At the SevenNet-0 (machine-learned potential) level, Ag$_3$AsO$_4$ (#15) shows a polycrystalline shear modulus in the Voigt-Reuss-Hill approximation of 10.99 GPa, a Young's modulus (Voigt–Reuss–Hill average) of 30.90 GPa, a Poisson's ratio ν$_H$ in the Hill approximation of 0.406, an isotropic aggregate V$_P$ of 3.344 km/s, a v$_t$ (polycrystal) of 1.331 km/s and a θ$_D$ from elastic constants of 180.1 K. At the DFT (PBEsol) level, BaCrS$_2$ (#129) (biaxially strained by -1.5% in the (001) plane) shows an E(ε) − E(0) of 5.742 meV atom⁻¹ and a mean in-plane stress (negative in compression) of -2.611 GPa. According to DFT (PBEsol), Ga4Al3As7 (P1) has an electron band mass of 0.06 m₀. At the DFT (PBEsol) level, CoAu$_2$NiIn (#156) shows a net magnetic moment μ of 0.29 μ_B/atom. At the PET-OMAD-S (machine-learned potential) level, Zn4Ag3 (I4/mmm) (remark: doubtful: it relaxed to a cell whose proportions differ from the given one's by over 8%) shows a volume per atom of 14.9 Å3/atom. At the PBE0-1/3 level, Ba$_2$InBiO$_6$ (#123) (P4/mmm chemical order, 67% hetero-pairs) (remark: doubtful: it includes the strain energy of another functional's geometry) shows an energy per atom referenced to the Fm$\bar{3}$m atomic arrangement of 17.89 meV atom⁻¹. At the GAM level, Hf$_5$C$_4$O (#71) shows a volume per atom of 12.3 Å3/atom. According to DFT (r2SCAN), SrCaMgPAs (#36) has a volume per atom of 26.0 Å3/atom. At the r2SCAN+SOC level, Sc3In2N5 (Immm) (+3% biaxial strain in the (100) plane) shows an E(ε) − E(0) of 27.94 meV atom⁻¹ and a mean in-plane stress (negative in compression) of 12.00 GPa. At the DFT (PBEsol) level, Sc$_2$Mn$_3$Fe (#194) shows a net magnetic moment μ of 0.23 μ_B/atom. At the DFT-LDA level, CsNpAgS$_3$ (#63) shows a density of states within about 0.4 eV of the Fermi energy of 1.091 states/eV per atom, a spin polarization P close to the Fermi level of 99.98 % and a largest on-site spin moment of 3.187 Bohr magnetons. According to DFT (PBEsol), KInPo (#11) has a formation enthalpy of -0.51 eV atom⁻¹.